Computed values

At the r2SCAN level, Ge segregated at the Σ5 (310)[001] symmetric tilt grain boundary in bcc Mo (most compressed Mo substitutional site, solute coverage 1/0.78 nm⁻²) (remark: this method missed its lab check) shows a segregation energy from a substitutional site in bulk Mo (negative if bound) of 0.03 eV.